α-cristobalite SiO2(101) with 4.9 Q³ silanols/nm², C atom (in C3H7Cl2HfO; bonded to H, O and 2 C) of the adsorbed product of the step O-HfCl3* + iPrOH → O-HfCl2(OiPr)* + HCl (earlier: HfCl4 binds at O-H and loses Cl as HCl), coverage = 0.61/nm2 | PBEsol ΔSCF on r²SCAN+rVV10 geometries (remark: not checked against measurements; the product may have lower forms) | core-level C 1s binding-energy shift (relative to C bonded to H, O and 2 C in gaseous iPrOH) -0.33 eV